Compound & Symmetry & System & Theory & Remark & Result & measured \\
\hline
tetragonal Ni$_2$O(PO$_4$) & I4$_1$/amd, no. 141 & - & DFT (PBE) & - & magnetic moment 0.00 μB per atom & - \\
orthorhombic RaYCuSe$_3$ & Cmcm, no. 63 & - & DFT (r2SCAN) & - & magnetic moment 0.00 μB per atom & - \\
orthorhombic V$_2$O$_5$ & Cmm2, no. 35 & - & DFT (r2SCAN) & - & density 3.45 g/cm³; energy above competing phases 35 meV/atom; cohesive energy 5.80 eV/atom & V2O5 (Pmmn): density 3.32 g/cm³ (293 K); V2O5 (orthorhombic, Pmmn): cohesive energy 3802 kJ/mol, or 5.629 eV per atom (atomization energy at 0 K) \\
cotunnite SrF$_2$ & - & - & hybrid DFT (HSE06) & - & calculated least direct gap 9.42 eV & - \\
rhombohedral LaCeTeF$_4$ & R3m, no. 160 & - & r²SCAN+U & the magnetic order is undecided & magnetic moment 0.14 μB per atom & - \\
orthorhombic Hf$_2$Ti$_3$Ni$_2$Os$_3$ & Pmma, no. 51 & (001)-oriented surface, no spin & DFT (r2SCAN) & - & surface energy 1.77 J/m² & - \\
rhombohedral EuCO$_3$ & R-3c, no. 167 & - & DFT (r2SCAN) & - & volume 14.3 Å³ per atom & - \\
cubic Sc$_6$ZnSiO$_2$ & Fm-3m, no. 225 & - & DFT (r2SCAN) & - & formation energy -1.56 eV per atom & - \\
Sr2CrNbO6 & I4/m & - & r²SCAN+rVV10 & - & magnetic moment 0.00 μB per atom & - \\
Heusler Ni$_2$MnSn & - & - & r²SCAN+rVV10 & - & shear modulus 48 GPa; Young's modulus 131 GPa & - \\
triclinic CaFeSbBr$_7$ & P-1, no. 2 & - & r²SCAN+rVV10 & - & formation energy -1.11 eV per atom & - \\
YPdSi & Pmmn & - & DFT (r2SCAN) & - & volume 18.7 Å³ per atom & - \\